Calculated properties

compound, space group, method, result
Cu2 S1 Y8, C2/m, r²SCAN, C44 42.3 GPa; C55 17.8 GPa; C66 25.8 GPa; C15 0.4 GPa; C25 -1.4 GPa; C35 -1.5 GPa
Ge2 Pd3, Cmcm, r²SCAN, intraband plasma frequency 5.31 eV; rms band velocity at the Fermi level 7.68 ×10⁵ m/s; λ × ρ_0 13.9 ×10⁻¹⁶ Ω m²; lowest plasma frequency ω_p 4.46 eV; largest intraband plasma frequency 6.70 eV; ρ_0λ along the best axis 9.03 ×10⁻¹⁶ Ω m²